Computed values

At the r2SCAN meta-GGA level, tetragonal Ta₃Sb₄ (I4/mmm) shows a volume of 20.8 Å³/atom.

At the r2SCAN meta-GGA level, rhombohedral Ca₆W₂N₆O (R-3) (at 9 gigapascals) shows a mean electron effective mass of 1.33 m_e.

According to r2SCAN meta-GGA, orthorhombic AgPSe (Pnma) (biaxially strained by +0.8% in the (001) plane) has a calculated band gap of 0.00 eV.

According to DFT (PBEsol), monoclinic Ag₂ZnAl₂S₅ (Cm) has a formation energy of -0.75 eV/atom.

At the HSE06 hybrid DFT level, orthorhombic BaCa₂Cd (Cmcm) shows a density of states within about 0.2 eV of the Fermi level of 0.958 states/eV per atom, a shear modulus (Hill average) of 8.04 GPa, a Young's modulus (Hill average) of 20.84 GPa, a Poisson's ratio (Hill average) of 0.296, a longitudinal speed of sound in a polycrystal of 2.939 km/s and a transverse speed of sound in a polycrystal of 1.581 km/s.

According to SCAN, Ga4SbBi3 (P-43m) has a reflectance at 589 nm of 41.85 %, an extinction coefficient at 589 nm of 1.996, a refractive index at 193 nm of 0.704 and an extinction coefficient at 193 nm of 2.132.

According to MACE-MPA-0 (machine-learned potential), tetragonal Lu₂NiAl₄Si₂ (I4/mmm) has a bulk modulus of 99 GPa.

At the r2SCAN meta-GGA level, orthorhombic BiNbO₄ (bismuth niobate) (Cmc2₁) (-1% strain applied along the [100] axis) shows a mean electron effective mass of 0.93 m_e.